Computed values

With r²SCAN+rVV10, we obtain for the reaction Si-H* + TaF5 → Si-TaF4* + HF (ligand exchange on a hydrogen-ended surface) on Si(100)-2×1 fully terminated by H–Si–Si–H dimers (1.18 nm² cell) a TS bond length of the new H-F bond of 1.13 angstrom, a TS bond length of the new Ta-Si bond of 2.80 angstrom, a saddle-point distance R(Si···H) of the bond broken in the reaction of 1.88 angstrom, a saddle-point distance R(Ta···F) of the bond broken in the reaction of 2.15 angstrom and a lower bound on the magnitude of the unstable-mode frequency at the transition state of 655 cm⁻¹.